Calculated properties

When a (11-20) slab of In2PSb (R3m) (film thickness 8.9 Å) is calculated with LDA, the EA is 3.92 eV.